Calculated properties

With ωB97X-D3(BJ), we obtain for the transition state of the gas-phase reaction HfCp2Cl2 + cyclo[OSiH2OSiH2OSiH2] → Hf(OSiH2OSiH2OSiH2(cyclo[CHCHCHCHCH]))CpCl2 (singlet path; second reactant: a molecular model of a siloxane ring of three Si; surface modeled: silica) (remark: another of the model's groups binds in the highest saddle, which may lie too low) a length of the breaking Hf–C bond of 2.55 Å, a breaking-bond Hf-C MBO of 0.71, a length of the breaking Si–O bond of 1.79 Å, a breaking-bond Si-O MBO of 0.71, a length of the developing hafnium–oxygen bond of 2.17 Å and a Mayer bond index for the forming Hf-O bond of 0.42.